{"compound": "SnPtTb", "space_group": "#62", "method": "r2SCAN", "Re(ε) at 633 nm": 0.57, "ε″(633 nm)": 14}
{"compound": "GaPt₂Sr₂", "space_group": "#71", "method": "r2SCAN", "Re(ε) at 633 nm": -2.9, "ε″(633 nm)": 9.0}
{"compound": "Co₂YAs₂", "space_group": "#139", "method": "r2SCAN", "Re(ε) at 633 nm": 2.1, "ε″(633 nm)": 14}
{"compound": "BaGe₂", "space_group": "#164", "method": "r2SCAN", "Re(ε) at 633 nm": 10, "ε″(633 nm)": 17}
{"compound": "BiPr", "space_group": "#123", "method": "r²SCAN+rVV10", "Re(ε) at 633 nm": 5.6, "ε″(633 nm)": 19}
{"compound": "Pt₆Sr₂GeAs", "space_group": "#12", "method": "r2SCAN", "Re(ε) at 633 nm": -0.01, "ε″(633 nm)": 19}
{"compound": "PtV₃Ta₂", "space_group": "#194", "method": "r2SCAN", "Re(ε) at 633 nm": 2.0, "ε″(633 nm)": 30}
{"compound": "InMgY₆", "space_group": "#123", "method": "r2SCAN", "Re(ε) at 633 nm": -6.7, "ε″(633 nm)": 13}
{"compound": "InZrY₂O", "space_group": "#123", "method": "r2SCAN", "Re(ε) at 633 nm": -1.7, "ε″(633 nm)": 23}
{"compound": "Ir₅HfY₄", "space_group": "#123", "method": "r2SCAN", "Re(ε) at 633 nm": -6.4, "ε″(633 nm)": 12}
{"compound": "InZn₁₁Pd", "space_group": "#12", "method": "r2SCAN", "Re(ε) at 633 nm": -29, "ε″(633 nm)": 30}
{"compound": "ZnRh₂LaSi", "space_group": "#129", "method": "r2SCAN", "Re(ε) at 633 nm": 2.3, "ε″(633 nm)": 20}
{"compound": "AuAgSc₂", "space_group": "#123", "method": "r2SCAN", "Re(ε) at 633 nm": -2.8, "ε″(633 nm)": 5.8}
{"compound": "RhRu₃Ti₄", "space_group": "#47", "method": "r2SCAN", "Re(ε) at 633 nm": 14, "ε″(633 nm)": 29}
{"compound": "BaCu3Zn2", "space_group": "P6/mmm", "method": "r2SCAN", "Re(ε) at 633 nm": -13, "ε″(633 nm)": 9.0}
{"compound": "Al₅IrNiSr", "space_group": "#44", "method": "r2SCAN", "Re(ε) at 633 nm": -5.1, "ε″(633 nm)": 14}
{"compound": "GaCu₄Pd₇", "space_group": "#164", "method": "r2SCAN", "Re(ε) at 633 nm": -10, "ε″(633 nm)": 17}
{"compound": "In₂Cu₄MnTi", "space_group": "#123", "method": "r2SCAN", "Re(ε) at 633 nm": 4.3, "ε″(633 nm)": 16}
{"compound": "LaSr₂N₂", "space_group": "#166", "method": "r²SCAN+rVV10", "Re(ε) at 633 nm": 6.1, "ε″(633 nm)": 4.7}
{"compound": "SbAs", "space_group": "C2/m", "method": "r²SCAN+rVV10", "Re(ε) at 633 nm": 24, "ε″(633 nm)": 21}
{"compound": "In₂Pt₃Ca", "space_group": "#191", "method": "r2SCAN", "Re(ε) at 633 nm": -8.0, "ε″(633 nm)": 14}
{"compound": "Ca2Rh2ZnAl", "space_group": "Ibam", "method": "r2SCAN", "Re(ε) at 633 nm": -6.8, "ε″(633 nm)": 14}
{"compound": "Ba3In2Sn7", "space_group": "R-3m", "method": "r2SCAN", "Re(ε) at 633 nm": -14, "ε″(633 nm)": 18}
{"compound": "Ga₃PtY", "space_group": "#107", "method": "r2SCAN", "Re(ε) at 633 nm": -4.9, "ε″(633 nm)": 24}
{"compound": "BaZn2Ga2", "space_group": "I4/mmm", "method": "r2SCAN", "Re(ε) at 633 nm": -10, "ε″(633 nm)": 13}
{"compound": "Al₂Pd₃La", "space_group": "#63", "method": "r2SCAN", "Re(ε) at 633 nm": -7.8, "ε″(633 nm)": 16}
{"compound": "Sc8Ru2Sn", "space_group": "Imm2", "method": "r2SCAN", "Re(ε) at 633 nm": 6.0, "ε″(633 nm)": 19}
{"compound": "Zr5PdZn4", "space_group": "P4/mmm", "method": "r2SCAN", "Re(ε) at 633 nm": 1.8, "ε″(633 nm)": 24}
{"compound": "ordered Na₀.₈Li₀.₂Bi", "space_group": "#123", "method": "r²SCAN+rVV10", "Re(ε) at 633 nm": -12, "ε″(633 nm)": 1.3}
{"compound": "SnZn₂Pd₄Mg", "space_group": "#123", "method": "r2SCAN", "Re(ε) at 633 nm": -7.6, "ε″(633 nm)": 4.9}
{"compound": "Rh₁₂LaB₆", "space_group": "#166", "method": "r2SCAN", "Re(ε) at 633 nm": -1.9, "ε″(633 nm)": 25}
{"compound": "Zn₂Rh₄NiGe", "space_group": "#123", "method": "r2SCAN", "Re(ε) at 633 nm": -0.34, "ε″(633 nm)": 27}